First-principles data

At the r2SCAN meta-GGA level, Ge3Hf3N8 (space group Pm) shows an electron band mass of 0.29 m_e.
According to r2SCAN meta-GGA, scheelite-type zirconium silicate (+2% biaxial (100) strain at constant perpendicular cell length) (remark: doubtful) has an electron band mass of 3.87 m_e.
At the DFT (PBEsol) level, InAl5P6 (space group No. 8) (remark: doubtful) shows an electron band mass of 0.33 m_e.
According to DFT (PBEsol), Al2PAs (space group R3m) (at 8 GPa) has an electron band mass of 0.29 m_e.
At the WC level, Na5LiS6 (space group No. 38) ((010)-plane biaxial strain: +1.6%) shows an electron band mass of 0.35 m_e.
At the GLLB-SC level, Be4I5Br3 (space group No. 1) ((001)-plane biaxial strain: -0.5%) shows an electron band mass of 0.89 m_e.
At the r2SCAN meta-GGA level, matlockite-type SrFCl ((001)-plane biaxial strain: +1.2%) shows an electron band mass of 0.54 m_e.
According to DFT (PBEsol), GaB2N2P (space group P3m1) (at 10 GPa) has an electron band mass of 0.39 m_e.